Li–O complex in 20-nm-thick Ga21In15N36 by VASP (HSE06 on PBE+U geometries) => electron capture barrier 0.133 eV, base-10 logarithm of the SRH lifetime τ_SRH -7.85 s
Sr in 10 nm of Ga18In18N36 by HSE06 configuration-coordinate curves => electron capture barrier 0.0529 eV